DFT results

DFT (PBE) run on GaSb, (110) film, about 9 Å thick finished: ionization potential = 4.30 eV
DFT (PBE) run on HfWO4 (P21), (100) surface, 5.0 Å film finished: ionization potential = 4.78 eV
DFT (PBEsol) run on Pb₃Cd₂SeTe₄(112̄0) surface (R3̄m), 6.6 Å slab finished: ionization potential = 4.64 eV
DFT (PBEsol) run on rock-salt NaF (Fm-3m), (001) surface, 11.7 Å film finished: ionization potential = 6.72 eV